Simulation summary

ordered AlSb0.5As0.5 [P-4m2], substitutional Mo on the Al site, atomically ordered alloy / r²SCAN+rVV10 / Bader charge of the Mo atom (defect charge +1) 0.78 e / Bader charge of the Mo atom (defect charge 0) 0.73 e